* Pd2Si (P4/nmm), neutral Si vacancy defect, 24-atom cell: PBEsol DOS near EF (about ±0.4 eV) 0.307 states/eV per atom
* karelianite (V2O3), (11-20) face, 7.2 Å film: r2SCAN (remark: doubtful) total magnetic moment per atom 0.2 μ_B/atom